Computed values

compound & space group & case & functional & result \\
\hline
SbSe2 & C2/m & carriers: holes, level: amset, length: 16, thickness: 5, oxide: 1, gates: 2, supply: 0.7, off: -8 & DEVSIM, from AMSET on r2SCAN's bands & on-current of the p-type transistor 2 μA/μm \\
V7Zn & R-3m & - & DFT-r2SCAN & volume 13.4 Å³ per atom \\